First-principles data

r2SCAN+U shifted to the HSE06 gap predicts that CaVF6 (space group C2/m) has an onset of direct absorption at 1 per μm of 3.39 eV, a calculated onset above band gap of 0.07 eV, an onset of direct absorption at 10 per μm of 6.44 eV, a direct absorption at 589 nm of 0.00 per μm and an efficiency of an ideal solar cell 0.5 μm thick by direct absorption of 0.7 %. r2SCAN+U+rVV10 shifted to the HSE06 gap gives NiNCl2 (space group C2/m) an onset of direct absorption at 1 per μm of 4.94 eV, a calculated onset above band gap of 0.72 eV, an onset of direct absorption at 10 per μm of 4.96 eV, a direct absorption at 589 nm of 0.00 per μm and an efficiency of an ideal solar cell 0.5 μm thick by direct absorption of 0.0 %. r2SCAN+U+rVV10 shifted to the HSE06 gap predicts that Ti2CsCl7 (space group P21/m, #11) has an onset of direct absorption at 1 per μm of 2.81 eV, a calculated onset above band gap of 0.00 eV, an onset of direct absorption at 10 per μm of 4.60 eV, a direct absorption at 589 nm of 0.00 per μm and an efficiency of an ideal solar cell 0.5 μm thick by direct absorption of 3.4 %. r2SCAN shifted to the HSE06 gap gives YSeO3F (space group P21/c, #14) an onset of direct absorption at 1 per μm of 6.01 eV, a calculated onset above band gap of 0.17 eV, an onset of direct absorption at 10 per μm of 6.07 eV, a direct absorption at 589 nm of 0.00 per μm and an efficiency of an ideal solar cell 0.5 μm thick by direct absorption of 0.0 %. r2SCAN+U+rVV10 shifted to the HSE06 gap predicts that CoSb2O3Br2 (space group P-1, #2) has an onset of direct absorption at 1 per μm of 3.72 eV, a calculated onset above band gap of 0.23 eV, an onset of direct absorption at 10 per μm of 3.95 eV, a direct absorption at 589 nm of 0.00 per μm and an efficiency of an ideal solar cell 0.5 μm thick by direct absorption of 0.6 %. r2SCAN+rVV10 shifted to the HSE06 gap gives PbTl3Cs3Br8 (space group R-3m, #166) an onset of direct absorption at 1 per μm of 4.33 eV, a calculated onset above band gap of 0.38 eV, an onset of direct absorption at 10 per μm of 4.88 eV, a direct absorption at 589 nm of 0.00 per μm and an efficiency of an ideal solar cell 0.5 μm thick by direct absorption of 0.0 %. r2SCAN shifted to the HSE06 gap predicts that Sr2CN2Br2 (space group C2/m, #12) has an onset of direct absorption at 1 per μm of 5.84 eV, a calculated onset above band gap of 0.65 eV, an onset of direct absorption at 10 per μm of 5.90 eV, a direct absorption at 589 nm of 0.00 per μm and an efficiency of an ideal solar cell 0.5 μm thick by direct absorption of 0.0 %. r2SCAN+rVV10 shifted to the HSE06 gap gives TlCl2 (space group I41/a, #88) an onset of direct absorption at 1 per μm of 3.09 eV, a calculated onset above band gap of 0.12 eV, an onset of direct absorption at 10 per μm of 3.17 eV, a direct absorption at 589 nm of 0.00 per μm and an efficiency of an ideal solar cell 0.5 μm thick by direct absorption of 3.3 %.